First-principles data

PBEsol run on substitutional Ta on Ti sites at the (131) twin boundary in C54 TiSi₂, 1.37 solute atoms per nm², with a the shortest axis and c the longest (remark: not checked against measurements; the solute's site lies off the boundary plane) finished: segregation energy relative to the equivalent site in bulk TiSi₂ (negative if bound), most stable site = 0.07 eV